Computed values

Q: What does MACE-MPA-0 (machine-learned potential) give for ScO2 in C2/m?
A: The volume is 11 Å^3/atom.

Q: What does PBEsol give for Hf₄N in Cmce, orthorhombic?
A: The volume is 18 Å^3/atom.